Computed values

iron titanium molybdenum oxide FeTiMoO6 (P42nm, no. 102); r²SCAN+U; field gradient Vzz (Fe) 15.0 ×10²¹ V/m²; field gradient's asymmetry (Fe) 0.50; field gradient Vzz (Ti) -0.79 ×10²¹ V/m²; field gradient's asymmetry (Ti) 0.81; quadrupole coupling size (Ti) 4.73 MHz; highest NQR line (Ti) 0.943 MHz
Nb2Zn2Al intermetallic (Cmmm, no. 65); DFT-r2SCAN; states at the Fermi level per eV per atom of its element (Nb 4d) 0.93; states at the Fermi level per eV per atom of its element (Zn 3d) 0.019; states at the Fermi level per eV per atom of its element (Al 3p) 0.12